DFT results

We ran HSE06 on NH4CoPO4·H2O (Pnma) and found that its calculated band gap is 4.64 eV.
We ran HSE06 on LaBiCl6 (C2/m) and found that its calculated band gap is 4.70 eV.
When LiBa2OsO6 (Fm-3m) is calculated with HSE06, the calculated band gap is 1.06 eV.
We ran r²SCAN+U on Ca₃MgMnO₆ (R3̄c, #167) and found that its calculated band gap is 3.20 eV.